DFT results

In-Ga-Zn oxide (amorphous, 5:1:3 metal atomic ratio), O atom (bonded to 1 In, 1 Ga and 1 Zn at 1.86 to 2.13 Å), quenched structure 4, no defects | r2SCAN meta-GGA (remark: such values missed their lab check; a learned potential made the glass) | ¹⁷O quadrupolar coupling constant C_Q: 4.72 MHz | EFG asymmetry parameter η: 0.49
bare TiN(100), HfCl4 adsorbed on a full inhibitor layer of acetylacetone (enol) (bound by Hacac → C5H7O2* + ½ H2; 3.4 per nm²), 1.78 nm² cell, gas at 10 Pa | transition-state theory on rev-vdW-DF2//r2SCAN+rVV10 (remark: not checked against measurements; with estimated vibrations) | log₁₀ of the equilibrium fractional surface coverage of the undissociated molecule at 250 °C, reactions excluded: -10.3
InGaZnO₄ (amorphous), O atom (bonded to 1 Ga and 3 Zn; 2.44 Å from the defect) at an O vacancy holding one H (charge -1; as H on metal; the missing O was bonded to 3 In and 1 Zn; nearest metals Zn at 1.5 Å, Zn at 1.7 Å, Zn at 1.8 Å, Zn at 2.4 Å and Zn at 3.2 Å) | LAK on r2SCAN geometries (remark: such values missed their lab check; a learned potential made the glass; metals trap two of the electrons, and in HSE06 such forms are almost never as stable as charge +1; includes a lasting rearrangement of the glass) | ¹⁷O quadrupolar coupling constant C_Q: 3.23 MHz
amorphous In-Zn oxide (In:Zn = 1:1), Zn atom (bonded to 4 O; 2.31 Å from the defect) at interstitial H (charge +1; as a hydroxyl; nearest metals Zn at 2.2 Å, Zn at 2.3 Å, In at 2.4 Å, Zn at 2.8 Å and In at 2.9 Å) | r2SCAN meta-GGA (remark: not checked against measurements; a learned potential made the glass; without the cell's charged background, about 0.2 eV higher per unit of positive charge; with the core hole its sign may differ) | Zn 1s XPS binding energy shift (initial-state approximation) referenced to the mean of all Zn sites in the defect-free film: -0.11 eV | change in the atom's initial-state Zn 1s binding energy on introducing the defect: 0.06 eV